DFT results

| Formula | Symmetry | Case | Theory | Result |
|---|---|---|---|---|
| Cu3 Nb1 S1 Se3 | R3m | conduction electrons | r2SCAN+SOC | maximum PF/τ at 300 K 14 ×10¹⁰ W/(m K² s); maximum PF/τ at 600 K 32 ×10¹⁰ W/(m K² s); maximum PF/τ at 900 K 41 ×10¹⁰ W/(m K² s) |
| AgCrSnS4 | Imma | at 300 K | r2SCAN | lattice heat conductivity 3.9 W/m-K; isotope-pure lattice thermal conductivity (LTC) 3.9 W/m-K; lattice thermal conductivity at a grain size of 100 nm 2.2 W/m-K; lattice thermal diffusivity α_L 2.1 mm²/s; constant-volume volumetric heat capacity ρc_v 1.82 MJ/(m³ K); heat-capacity-weighted anharmonic phonon linewidth as a percentage of frequency 1.6 |